Simulation summary

H2O on Ru(0001) with 1.3 DMBD nm⁻² preadsorbed (1.59 nm² cell, dmbd: 2,3-dimethylbutadiene) was studied in rev-vdW-DF2, where its shortest bond from adsorbate O to surface Ru equals 2.33 Å and its O-H bond length within the adsorbate equals 0.98 Å.